DFT results

| Formula | Space group | Case | Functional | Remark | Result |
|---|---|---|---|---|---|
| CH2C(CH)NCH(ads) → CHC(CH)NCH(ads) + H(ads) on Si-terminated CoSi2(111) | - | - | RPBE//rev-vdW-DF2 | - | activation barrier relative to the adsorbed reactant 0.98 eV |
| gas-phase dissociation TeMe(NCO)⁻ → Te(NCO)⁻ + CH3 | - | - | ωB97M-V//ωB97X-D3(BJ) | not checked against measurements | dissociation energy (T = 0 K) 1.19 eV |
| substitutional fluorine impurity (F_O) in amorphous In-Ga-Zn-O of composition In:Ga:Zn = 4:2:3 | - | O site, originally CN = 4 with r(O–In) = 2.09, 2.19, 2.24, 2.28 Å | DD-PBE0 | a learned potential made the glass; not checked against measurements; one site in one model | transition level ε(1-/1+) measured down from the CBM -0.36 eV |
| decomposition of adsorbed Al(CH3CH(CH3)O)(CH3) to adsorbed Al(CH3) and CH3CH(CH3)O fragments on the Al-terminated (110) surface of γ-TiAl | - | - | harmonic transition-state theory on r2SCAN+rVV10//rev-vdW-DF2 | the same calculation in rev-vdW-DF2 missed its lab check on barriers; the slab's lower magnetic state isn't used | log10(k1/s⁻¹), forward step, T = 200 °C 5.7; log10(k1/s⁻¹), forward step, T = 300 °C 6.9; log10(k1/s⁻¹), forward step, T = 400 °C 7.7; log₁₀(k_−1/s⁻¹), reverse step, per site with θ = 1 for each reacting adsorbate, T = 300 °C 8.0 |
| CH3/Rh(111) with 1.9 acac nm⁻² preadsorbed | - | 1.57 nm² cell, acac: acetylacetonate | RPBE//rev-vdW-DF2 | the same calculation in rev-vdW-DF2 missed its lab check on clean surfaces; the clean surface's cell may differ in width | change in adsorbate binding energy from the clean surface (positive = weakened, negative = strengthened) 0.04 eV |
| Dy-doped wurtzite AlN with Dy on 8.33% of cation sites | - | 0 GPa, one Al44Dy4N48 quasirandom supercell, spatially uniform +P to −P switching through P6_3/mmc | r2SCAN meta-GGA | the same calculation in r2SCAN+rVV10 missed its lab check; real films switch at far lower fields | intrinsic Ec from the steepest slope of the path (forward) 30.4 MV/cm; intrinsic coercive field from the maximum slope of the switching path, backward 29.8 MV/cm |
| tetragonal titanium trialuminide | I4/mmm | point defect Si_Ti, element-rich limits at μi = μi(pure element) or where a vacancy formation energy reaches zero, other compounds neglected | r2SCAN meta-GGA | not checked against measurements | defect formation energy of dissolved Si, Ti-rich chemical potentials, bulk Si reference 3.24 eV; defect formation energy of dissolved Si, Al-rich chemical potentials, bulk Si reference 1.50 eV |
| gas-phase reaction Ta(iPr)F4 → TaHF4 + propene | - | - | ωB97M(2)//PBE0-D3(BJ) | not checked against measurements | ΔH_298K for the reaction 131.1 kJ mol⁻¹ |
| monoclinic hafnium(IV) oxide | P21/c | point defect Pb_Hf | r2SCAN meta-GGA | this charge state isn't settled | QTAIM charge of the Pb atom with the defect in the +2 charge state 2.21 e |
| bare Mo(110) | - | reaction [C6H17N2Si]* + Mo(NMe2)4 → NMe2* + [C6H17N2Si]Mo(NMe2)3* (Mo(NMe2)4 = tetrakis(dimethylamido)molybdenum) at a full inhibitor layer of bis(dimethylamino)dimethylsilane (bound by SiMe2(NMe2)2 → SiC6H17N2* + ½ H2; 2.0 per nm²), 1.54 nm² cell | optB88-vdW//r2SCAN+rVV10 | not checked against measurements; a structure isn't fully relaxed; from a constrained structure, not a true saddle; its electronic state is in doubt | energy barrier with respect to the adsorbed state 3.70 eV |
| the reaction SiCl3N(C(CH3)(NCH3))(CH3)* → SiCl2N(C(CH3)(NCH3))(CH3)* + Cl* on Co/Si-terminated CoSi(100) | - | - | optB88-vdW//rev-vdW-DF2 | the same calculation in rev-vdW-DF2 missed its lab check; a lower, chelated state may have been missed; DFT didn't follow the whole path | activation barrier relative to the adsorbed reactant 0.26 eV |
| rutile TiO2 with 2 Ti replaced by B and 1 oxygen vacancy in a supercell of 16 formula units | - | minimum-energy configuration among those tried, relaxed to σ = 0, SG P1, ideal rutile axes a ≤ b, one domain, 0 K, constant strain | DFT-LDA | the same calculation in r2SCAN+rVV10 missed its lab check; the cell is polar, so this may be a frozen ferroelectric's response; undoped rutile TiO2 comes out much too soft | secant permittivity along c between ±1 MV/cm 79.0; field-induced polarisation along c at 1 MV/cm, stiffer sense 6.85 μC/cm²; stored energy density at 1 MV/cm along c (stiffer field polarity) 3.40 J/cm³; electric polarisation induced by a 1 MV/cm field in the more polarisable sense of the c axis 6.97 μC/cm²; stored energy density at 1 MV/cm along c (softer field polarity) 3.49 J/cm³ |
| Ir(CH2CHCH2)2 adsorbed on Ir(111) precovered with 3.7 CH3C per nm² | - | 1.61 nm² cell | optB88-vdW//rev-vdW-DF2 | the same calculation in rev-vdW-DF2 missed its lab check on clean surfaces | formation energy, ΔE_form, using solid Ir, CH4 gas and H2 gas as references 5.25 eV |
| elementary step *AlH(N(CH3)2) → *Al(N(CH3)2) + *H on the Al/Co termination of CoAl(110) | - | - | harmonic transition-state theory on RPBE//rev-vdW-DF2 | - | log₁₀(k_−1/s⁻¹), reverse step, per site with θ = 1 for each reacting adsorbate, T = 300 °C 11.8 |
| aqueous conversion of [Ba(H2O)9]²⁺ (capped square antiprismatic, singlet) to [Ba(H2O)8]²⁺ (square antiprismatic, singlet) | - | equation balanced using liquid H2O | LC-ωPBE-D3(BJ)/SMD//B3LYP-D4 with no outer waters | not checked against measurements | standard Gibbs free energy change at 25 °C -8.7 kJ mol⁻¹ |
| Zn2SiO4 in non-crystalline form | - | reaction Si-O + H2O → Si-OH + H-O of one molecule with one Si-O bond, at one 1.62 Å bond of the attacked SiO4 unit, selected for low transition-state energy, the leaving O bound to 1 Si and 2 Zn at 95° and 142° from the bond | r2SCAN on r2SCAN+rVV10 geometries | barely checked against measurements; a learned potential made the glass; other bonds change too; probably about 0.2 eV too low, to judge by coupled cluster on molecules; the search is unsure in glasses with a metal; the attacked bond doesn't fully break; includes a lasting rearrangement of the glass | ΔE‡ (relative to the separated gas molecule and glass) 0.01 eV |